[PBE+D3(BJ)] Nb2Br5Cl3 (Cm): mean distance from Nb to its 6 nearest neighbours = 2.505 Å
[PBEsol] Nb2YLaO8 (P2, #3): mean distance from Nb to its 6 nearest neighbours = 2.026 Å
[PBE] lithium niobate (C2/m, #12): mean distance from Nb to its 6 nearest neighbours = 2.003 Å
[PBEsol] Ta2NbN5 (Cmc21): mean distance from Nb to its 6 nearest neighbours = 2.091 Å